## aqueous cleavage of the Ge-N bond of Ge(OH)3-NHGeH3 (a cluster model of germanium oxynitride) by HCl, associative mechanism, 3 additional explicit waters, preformed etchant complex at 1 mol/L
ωB97M-V/SMD//B3LYP-D4 results
remark: this method missed its lab check
gas-phase electronic part of the Gibbs energy barrier at 25 °C: 50.2 kJ/mol
continuum solvation part of the Gibbs energy barrier at 25 °C: -4.2 kJ/mol
zero-point part of the Gibbs energy barrier at 25 °C: -6.9 kJ/mol
thermal enthalpy part of the Gibbs energy barrier at 25 °C: -0.4 kJ/mol
entropic (-TΔS) part of the Gibbs energy barrier at 25 °C: 0.3 kJ/mol

## the aqueous cleavage of the Si-O bond of Si(OSiH3)3-OSiH3 (a cluster model of SiO2) by HF2⁻, 3 further explicit waters, etchant at 1 mol/L, associative path
ωB97M-V/SMD//B3LYP-D4 results
remark: this method missed its lab check
gas-phase electronic part of the Gibbs energy barrier at 25 °C: -70.8 kJ/mol
continuum solvation part of the Gibbs energy barrier at 25 °C: 45.1 kJ/mol
zero-point part of the Gibbs energy barrier at 25 °C: 14.6 kJ/mol
thermal enthalpy part of the Gibbs energy barrier at 25 °C: -2.4 kJ/mol
entropic (-TΔS) part of the Gibbs energy barrier at 25 °C: 67.6 kJ/mol

## the aqueous cleavage of the Ge-Ge bond of Ge(GeH3)(OH)2-GeH3 (a cluster model of germanium) by HCl, 3 further explicit waters, etchant at 1 mol/L, its parts already together, direct path with no adduct
ωB97M-V/SMD//B3LYP-D4 results
remark: this method missed its lab check; ωB97M-V's barriers for Ge and SiGe are far above those from measured etch rates
gas-phase electronic part of the Gibbs energy barrier at 25 °C: 121.9 kJ/mol
continuum solvation part of the Gibbs energy barrier at 25 °C: 2.4 kJ/mol
zero-point part of the Gibbs energy barrier at 25 °C: -3.2 kJ/mol
thermal enthalpy part of the Gibbs energy barrier at 25 °C: -6.7 kJ/mol
entropic (-TΔS) part of the Gibbs energy barrier at 25 °C: 15.0 kJ/mol

## oxidative attack of HOCl on the Si–Ge bond of the Si(GeH3)(OH)2–GeH3 cluster model of SiGe in water, stepwise oxidation mechanism, 3 additional explicit waters, etchant concentration 1 mol/L
ωB97M-V/SMD//B3LYP-D4 results
remark: this method missed its lab check; ωB97M-V's barriers for Ge and SiGe are far above those from measured etch rates
gas-phase electronic part of the Gibbs energy barrier at 25 °C: 41.3 kJ/mol
continuum solvation part of the Gibbs energy barrier at 25 °C: -19.2 kJ/mol
zero-point part of the Gibbs energy barrier at 25 °C: 7.0 kJ/mol
thermal enthalpy part of the Gibbs energy barrier at 25 °C: -2.4 kJ/mol
entropic (-TΔS) part of the Gibbs energy barrier at 25 °C: 59.4 kJ/mol